Calculated properties

According to DFT (PBEsol), Si2N2O in Cmc21 (at 8 GPa) has a largest O–ligand distance in the first coordination shell of 1.626 Å and a ΔV/V_0 of -7.226 %.